{"formula": "monoclinic ZrO2", "sg": "P21/c", "case": "C on O's site, charge +1, spin 1/2, on the O site with 3 Zr at a mean 2.09 Å, about C1 symmetry, nucleus: Zr with 6 O at 2.05 to 2.30 Å and 1 C at 2.50 Å, 2.5 Å from the atom with the most spin", "xc": "HSE06", "remark": "this charge is never the stable one", "⁹¹Zr quadrupole coupling constant CQ [MHz]": -31.7, "asymmetry parameter η": 0.68, "Voronoi spin population of the atom [electrons]": 0.094, "s-orbital spin population in the atom's PAW sphere [electrons]": 0.014, "PAW-sphere p spin population of the atom [electrons]": 0.005, "d-projected spin magnetization within the atom's PAW sphere [electrons]": 0.057}